Pt2Ni2Rh [C2/m]
functional: PBEsol+DMFT
largest lasting magnetic moment of any d shell in the paramagnetic regime: 0.298 Bohr magnetons
largest instantaneous d-shell magnetic moment: 1.269 Bohr magnetons
ratio of the quasiparticle effective mass to the band mass: 1.544

NiRh2Cs2S4 [Fmmm], (110)-oriented surface, film 5.1 angstroms in thickness
functional: PBEsol+DMFT
largest lasting magnetic moment of any d shell in the paramagnetic regime: 0.430 Bohr magnetons
largest instantaneous d-shell magnetic moment: 1.273 Bohr magnetons

Co2Ge [Pnma]
functional: PBEsol+DMFT
largest lasting magnetic moment of any d shell in the paramagnetic regime: 0.340 Bohr magnetons
largest instantaneous d-shell magnetic moment: 1.434 Bohr magnetons
ratio of the quasiparticle effective mass to the band mass: 1.645

TlMnAlF6 [P312], Cl substituting for F, 1 in 18
functional: PBEsol+DMFT
largest lasting magnetic moment of any d shell in the paramagnetic regime: 4.921 Bohr magnetons
largest instantaneous d-shell magnetic moment: 4.929 Bohr magnetons

CrNiGe [Cmcm], neutral Ge vacancy, 24-atom cell
functional: PBEsol+DMFT
largest lasting magnetic moment of any d shell in the paramagnetic regime: 3.123 Bohr magnetons
largest instantaneous d-shell magnetic moment: 3.463 Bohr magnetons

Heusler GaMnCo2 [Fm-3m], As at the Co position (As_Co), site fraction 1/16
functional: PBEsol+DMFT
largest lasting magnetic moment of any d shell in the paramagnetic regime: 3.276 Bohr magnetons
largest instantaneous d-shell magnetic moment: 3.488 Bohr magnetons

MnYMg14 [P-6m2], Li at the Mg position (Li_Mg) (next to 12 Mg), site fraction 1/42
functional: PBEsol+DMFT
largest lasting magnetic moment of any d shell in the paramagnetic regime: 3.643 Bohr magnetons
largest instantaneous d-shell magnetic moment: 3.717 Bohr magnetons

Ni4SrSbAs2 [P4/mmm]
functional: PBEsol+DMFT
largest lasting magnetic moment of any d shell in the paramagnetic regime: 0.106 Bohr magnetons
largest instantaneous d-shell magnetic moment: 0.996 Bohr magnetons